r2SCAN+SOC predicts that a rhombohedral BaAgZn2(11-20) slab in R-3m (9.0 Å thick film) has a surface energy of 0.68 J/m2.

DFT-PBEsol gives a trigonal Ni2H(10-10) slab in P-3m1 (10.9 Å thick film) a surface energy of 2.54 J/m2.

rMS-RPBEl gives a rhombohedral Y3C(11-20) slab in R-3m (8.9 Å thick film) (remark: doubtful: it includes the strain energy of another functional's geometry) a surface energy of 1.15 J/m2.

PET-OMAD-S (machine-learned potential) predicts that a cubic Hf3Si(111) slab in Pm-3m (4.9 Å thick film) has a surface energy of 1.70 J/m2.

rev-vdW-DF2 gives a trigonal VWTaC3(11-20) slab in P3m1 (4.6 Å thick film) (remark: doubtful: it includes the strain energy of another functional's geometry) a surface energy of 3.36 J/m2.

PET-MAD-S 1.6 (machine-learned potential) predicts that a monoclinic PtPdSi2(010) slab in P21/m (3.6 Å thick film) has a surface energy of 1.26 J/m2.

WC predicts that a triclinic Sc5SeS5(010) slab in P-1 (16.4 Å thick film) (remark: doubtful: it includes the strain energy of another functional's geometry) has a surface energy of 1.59 J/m2.

DFT-r2SCAN predicts that the (110) surface of Nb5Ru3 in P4/mmm (4.5 Å film) has a surface energy of 2.26 J/m2.

optPBE-vdW predicts that the (11-20) surface of FrZnBi in P-6m2 (7.0 Å film) (remark: doubtful: it includes the strain energy of another functional's geometry) has a surface energy of 0.30 J/m2.

DFT-r2SCAN gives a rhombohedral SnGe4SSe4(11-20) slab in R3m (7.9 Å thick film) a surface energy of 0.26 J/m2.

r2SCAN+SOC predicts that the (010) surface of HfMoSb4 in Cm (3.6 Å film) (remark: doubtful: it includes the strain energy of another functional's geometry) has a surface energy of 0.94 J/m2.

DFT-r2SCAN predicts that a tetragonal CaZrV2O8(100) slab in I-4m2 (3.5 Å thick film) has a surface energy of 0.70 J/m2.

TM gives the (010) surface of LuYO4 in Cm (3.6 Å film) (remark: doubtful: it includes the strain energy of another functional's geometry) a surface energy of 1.46 J/m2.

r2SCAN+SOC gives a tetragonal YZrGe(100) slab in P4/nmm (8.3 Å thick film) (remark: doubtful: it includes the strain energy of another functional's geometry) a surface energy of 1.56 J/m2.

DFT-r2SCAN predicts that a rutile-type chromium dioxide(100) slab (8.8 Å thick film) has a surface energy of 1.32 J/m2.

DFT-PBEsol gives the (010) surface of HfRhSi in Pnma (7.8 Å film) a surface energy of 2.70 J/m2.

DFT-PBEsol predicts that a tetragonal Ta5Pd(110) slab in P4/mmm (4.6 Å thick film) has a surface energy of 2.57 J/m2.

DFT-r2SCAN gives an orthorhombic V3SiC(001) slab in Pnma (5.6 Å thick film) a surface energy of 2.95 J/m2.

optB88-vdW predicts that the (11-20) surface of TiNbMo in P3m1 (8.9 Å film) (remark: doubtful: it includes the strain energy of another functional's geometry) has a surface energy of 2.39 J/m2.

DFT-HSE06 predicts that a monoclinic VMo4(001) slab in C2/m (8.0 Å thick film) (remark: doubtful: it includes the strain energy of another functional's geometry) has a surface energy of 3.52 J/m2.

r2SCAN+SOC gives the (100) surface of YPt2Si in Pnma (10.9 Å film) a surface energy of 1.91 J/m2.

AM05 gives a trigonal Nb2Ru(10-10) slab in P-3m1 (3.9 Å thick film) (remark: doubtful: it includes the strain energy of another functional's geometry) a surface energy of 2.95 J/m2.

r2SCAN+rVV10 predicts that a tetragonal NbNiAl2(110) slab in P4/mmm (10.1 Å thick film) has a surface energy of 2.14 J/m2.

DFT (LDA) gives a trigonal Cs3RbK2Sb2(11-20) slab in P3m1 (15.4 Å thick film) (remark: doubtful: it includes the strain energy of another functional's geometry) a surface energy of 0.36 J/m2.